Computed values

- CoRuSi$_2$ in P2$_1$, No. 4, (001) face, 13.7 Å film: PBEsol magnetic moment 0.1 Bohr magnetons per atom
- GeRu$_2$Zn in P4/mmm, No. 123: SevenNet-l3i5 (machine-learned potential) c$_{11}$ 227.8 GPa, c$_{12}$ 141.0 GPa, c$_{13}$ 154.1 GPa, c$_{33}$ 274.8 GPa, c$_{44}$ -0.34 GPa